Calculated properties

the aqueous oxidation of the Ge-Ge bond of Ge(OH)3-GeH3 (a cluster model of germanium) by H2O2 with HF (3 further explicit waters, etchant at 1 mol/L, its parts already together, multistep oxidation) was studied in r²SCAN-D4/SMD//B3LYP-D4 (remark: this method missed its lab check; the change with temperature is unreliable; B3LYP-D4 and ωB97M-V disagree, so the saddle may be misplaced; ωB97M-V's barriers for Ge and SiGe are far above those from measured etch rates), where its log10 of the Eyring rate per bond in s⁻¹ (80 °C, 1 mol/L of preassociated etchant) equals -1.6.

Within HSE06 on r²SCAN geometries, an In atom (bonded to 5 O; to 6 O without the defect; 2.46 Å from the defect) at an O vacancy holding one H (charge +1; as H on metal; the missing O was bonded to 3 In and 1 Zn; nearest metals In at 2.2 Å, In at 2.5 Å, Zn at 2.5 Å, In at 2.5 Å and In at 3.0 Å) in In-Ga-Zn oxide (amorphous, 1:3:6 metal atomic ratio) (remark: such values missed their lab check, which had only other elements; a learned potential made the glass) is found to have a quadrupole coupling C_Q of ¹¹⁵In of -224 MHz.